Computed values

Formula; Space group; System; lab value; Method; Remark; Result
Fe2PF; R-3m; fixed Co2PF cell; -; DFT-PBEsol; -; "D(E) averaged from about 0.2 eV below to about 0.2 eV above E_F 1.114 states/eV per atom; Fermi velocity averaged over the Fermi surface 2.152 10⁵ m/s; spin polarization near E_F -43.18 %; maximum local spin moment 0.861 μ_B"
Cu; Fm-3m; -; shear modulus = 44 GPa (approximate value), Young's modulus = 117 GPa (hard temper), C11 = 168.4 GPa (fcc), C12 = 121 GPa (fcc, single crystal); DFT-PBEsol; -; "D(E) averaged from about 0.2 eV below to about 0.2 eV above E_F 0.298 states/eV per atom; Fermi velocity averaged over the Fermi surface 10.94 10⁵ m/s; Hill shear modulus 58.55 GPa; Young's modulus E in the Hill approximation 157.2 GPa; C11 205.7 GPa; C12 145.9 GPa"
WInO2; R-3m; -; -; DFT-r2SCAN; -; D(E) averaged from about 0.2 eV below to about 0.2 eV above E_F 0.365 states/eV per atom
Sc2AgSiN4; P-6m2; -; -; DFT (LDA); doubtful; D(E) averaged from about 0.2 eV below to about 0.2 eV above E_F 0.181 states/eV per atom
MnNi; R-3m; -; -; DFT-PBEsol; -; "D(E) averaged from about 0.2 eV below to about 0.2 eV above E_F 1.565 states/eV per atom; Fermi velocity averaged over the Fermi surface 2.918 10⁵ m/s"
NiTiGe2; Pmn2_1; -; -; DFT-PBEsol; -; D(E) averaged from about 0.2 eV below to about 0.2 eV above E_F 0.424 states/eV per atom
Fe3Ni2; C2/m; -2.25% uniaxial strain along [001], other dimensions held; unstrained Fe0.6Ni0.4 (alloy, Fm-3m): ordered moment = 2.44 μB (polycrystal, for Fe, 298 K, disordered, neutron scattering); DFT-PBE; -; "D(E) averaged from about 0.2 eV below to about 0.2 eV above E_F 1.085 states/eV per atom; spin polarization near E_F -52.26 %; maximum local spin moment 2.575 μ_B; elastic strain energy 6.891 meV/atom; uniaxial stress (tension positive) -8.473 GPa"
NbTa2HfC4; I4/mmm; -; -; DFT (LDA); -; D(E) averaged from about 0.2 eV below to about 0.2 eV above E_F 0.292 states/eV per atom
B1 ZrN; -; under an applied pressure of 6 GPa; -; TPSS; -; "D(E) averaged from about 0.2 eV below to about 0.2 eV above E_F 0.327 states/eV per atom; Fermi velocity averaged over the Fermi surface 10.33 10⁵ m/s"
Ti; Im-3m; -; -; DFT-PBE; -; "D(E) averaged from about 0.2 eV below to about 0.2 eV above E_F 2.318 states/eV per atom; Fermi velocity averaged over the Fermi surface 2.944 10⁵ m/s"
Co2IrTa; P4/mmm; under an applied pressure of 5 GPa; -; DFT-PBEsol; -; "D(E) averaged from about 0.2 eV below to about 0.2 eV above E_F 0.794 states/eV per atom; Fermi velocity averaged over the Fermi surface 3.185 10⁵ m/s"
MoNbHf2N4; P3m1; -1.6% equibiaxial strain in (0001); -; DFT (LDA); -; D(E) averaged from about 0.2 eV below to about 0.2 eV above E_F 0.427 states/eV per atom
ZrC; P6_3mc; -; -; DFT-PBEsol; doubtful; D(E) averaged from about 0.2 eV below to about 0.2 eV above E_F 0.077 states/eV per atom
CsCl-type AgSc; -; -; -; DFT-r2SCAN; -; "D(E) averaged from about 0.2 eV below to about 0.2 eV above E_F 0.709 states/eV per atom; Fermi velocity averaged over the Fermi surface 5.276 10⁵ m/s; Hill shear modulus 33.00 GPa; Young's modulus E in the Hill approximation 88.17 GPa; C11 114.7 GPa; C12 76.89 GPa"
Zr2AgCu3; P3m1; -; -; optB86b-vdW; -; D(E) averaged from about 0.2 eV below to about 0.2 eV above E_F 0.644 states/eV per atom
MoMnO4; Cmmm; -; -; DFT (LDA); -; "D(E) averaged from about 0.2 eV below to about 0.2 eV above E_F 0.502 states/eV per atom; spin polarization near E_F -45.47 %; maximum local spin moment 2.134 μ_B"
PdPt2TiSi4; Pm; -1.5% equibiaxial strain in (001); -; AM05; -; D(E) averaged from about 0.2 eV below to about 0.2 eV above E_F 0.571 states/eV per atom
KFe2BiAs; I4mm; +0.75% biaxial strain in the (100) plane; -; DFT-PBEsol; -; "D(E) averaged from about 0.2 eV below to about 0.2 eV above E_F 0.511 states/eV per atom; spin polarization near E_F 18.20 %; maximum local spin moment 1.906 μ_B; elastic strain energy -0.282 meV/atom; average in-plane normal stress (+ tensile, − compressive) -0.371 GPa"
Mg2AuAg; Fm-3m; -1.5% biaxial strain in the (111) plane; -; r²SCAN+rVV10; -; "D(E) averaged from about 0.2 eV below to about 0.2 eV above E_F 0.244 states/eV per atom; Fermi velocity averaged over the Fermi surface 13.48 10⁵ m/s"
Sn2CuAg5; Pm; (001) plane strained biaxially by +2.4%, remaining dimensions unchanged; -; DFT-PBE; -; D(E) averaged from about 0.2 eV below to about 0.2 eV above E_F 0.296 states/eV per atom
Ti2CGe MAX phase; -; +1% strain applied along the [0001] axis; -; DFT-PBEsol; doubtful; D(E) averaged from about 0.2 eV below to about 0.2 eV above E_F 0.391 states/eV per atom
WTiO5; Amm2; -; -; DFT-PBE; -; D(E) averaged from about 0.2 eV below to about 0.2 eV above E_F 0.085 states/eV per atom
RuSi2; Fm-3m; -; -; DFT-PBE; -; "D(E) averaged from about 0.2 eV below to about 0.2 eV above E_F 0.765 states/eV per atom; Fermi velocity averaged over the Fermi surface 5.576 10⁵ m/s"
In2CO; P4/mmm; -; -; DFT-PBE; doubtful; D(E) averaged from about 0.2 eV below to about 0.2 eV above E_F 0.158 states/eV per atom
MnSi; F-43m; -; MnSi (cubic B20, P213): ordered moment = 0.4 μB (for Mn, helimagnetic ordered state); DFT-PBE; -; "D(E) averaged from about 0.2 eV below to about 0.2 eV above E_F 0.616 states/eV per atom; Fermi velocity averaged over the Fermi surface 4.846 10⁵ m/s; spin polarization near E_F -12.46 %; maximum local spin moment 2.803 μ_B; E − E(P213) 1195 meV/atom"
Ba2AsTaO6; P4/mmm; on the lattice of Ba2SbTaO6; -; DFT-PBEsol; -; D(E) averaged from about 0.2 eV below to about 0.2 eV above E_F 0.048 states/eV per atom
Nb3HfC2N2; P-6m2; fixed TiNb3C2N2 cell; -; DFT-PBE; -; "D(E) averaged from about 0.2 eV below to about 0.2 eV above E_F 0.331 states/eV per atom; Hill shear modulus 168.8 GPa; Young's modulus E in the Hill approximation 436.1 GPa; C11 619.4 GPa; C12 222.2 GPa; C13 196.0 GPa"
Mo2ReS3Se3; -; sheet, +1.5% biaxial strain in its plane; -; LDA+SOC; doubtful: the average over energy may be far from the value at the Fermi level itself, and can even change the other way; D(E) averaged from about 0.2 eV below to about 0.2 eV above E_F 0.450 states/eV per atom
TlIn3SbBi3; Amm2; -; -; DFT (LDA); -; D(E) averaged from about 0.2 eV below to about 0.2 eV above E_F 0.319 states/eV per atom
Ga2BAsSb2; Imm2; -; -; DFT-PBE; -; D(E) averaged from about 0.2 eV below to about 0.2 eV above E_F 0.082 states/eV per atom
AlB3Sb4; P-6m2; -; -; r²SCAN+rVV10; doubtful; D(E) averaged from about 0.2 eV below to about 0.2 eV above E_F 0.059 states/eV per atom
Al3Au3Hf2; Amm2; -; -; LAK; -; D(E) averaged from about 0.2 eV below to about 0.2 eV above E_F 0.409 states/eV per atom